First-principles data

When Ba$_2$ZrSi$_2$ (Ibam) is calculated with r2SCAN+rVV10, the net moment is 0.00 μB/atom.

We ran DFT (r2SCAN) on Al$_2$Ti$_7$O$_{15}$ (C2/m) (remark: the magnetic order is undecided) and found that its net moment is 0.13 μB/atom.

When the H interstitial (H$_\text{i}$) in La$_4$Er$_2$O$_9$ (C2/m) is calculated with the study of a defect (r2SCAN, against HSE06's band edges), the defect's formation energy in mid-gap, under the growth that favours it is 0.44 eV.

We ran hybrid DFT (HSE06) on Li$_2$MgGeTe$_4$ (Pmn2$_1$) and found that its theoretical band gap is 1.67 eV.

When the (111) surface plane of IrIn$_3$ (P4$_2$/mnm) is calculated with RPBE, the adsorption energy of H by RPBE is -0.41 eV, the adsorption energy of S by RPBE is -0.82 eV and the adsorption energy of H less that of S by RPBE is 0.42 eV.

When terbium pyrogermanate (Tb$_2$Ge$_2$O$_7$) (C2/m) is calculated with DFT (r2SCAN), the density is 6.10 g/cm³ and the energy above competing phases is 21 meV/atom.

We ran r2SCAN+rVV10, against HSE06's band edges on the H interstitial (H$_\text{i}$) in HgZnSi$_2$As$_4$ (I$\bar{4}$) and found that its defect's donor level, below the conduction-band bottom is 0.66 eV, its defect's acceptor level, above the valence-band top is 0.85 eV, its defect's deepest level, from the nearer band edge is 0.66 eV and its formation energy of interstitial H⁺ at the valence-band top is 0.96 eV.

When Cs2TeBrClF4 (C2/c) is calculated with hybrid DFT (HSE06), the theoretical band gap is 4.83 eV.

When a neutral O monovacancy (V$_\text{O}$) in hafnium pyroarsenate (HfAs$_2$O$_7$) (P2$_1$/c) is calculated with DFT (r2SCAN), the change of the net moment by a vacancy is 0.00 μB.

When the (11$\bar{2}$) surface plane of Na$_3$Ba$_4$AgTe$_3$SeF$_4$ (Cm) is calculated with r2SCAN+rVV10, the surface energy is 0.58 J/m2.

When Pb2SnO4 (P42/mbc) is calculated with DFT (r2SCAN), the energy of formation is -1.54 eV/atom.

When the (0001) surface plane of LiIrO$_2$ (R$\bar{3}$m) (slab: large) is calculated with the study of adsorption in HSE06+D4 (starting from r2SCAN's structures), the adsorption energy of CO by HSE06+D4 is -0.45 eV.

When the (010) surface plane of bismuth(III) arsenate (BiAsO$_4$) (P2$_1$/m) is calculated with r2SCAN+D4, the surface energy is 0.53 J/m2.

When InZr2N3 (R-3m) is calculated with DFT (r2SCAN), the energy of formation is -1.36 eV/atom.

We ran r2SCAN+rVV10 on the (113) surface plane of Er$_2$RhSi$_3$ (Fddd) and found that its work function is 3.64 eV.

When Ni$_8$Ir$_{18}$Sn (Immm) is calculated with DFT (r2SCAN), the net moment is 0.00 μB/atom.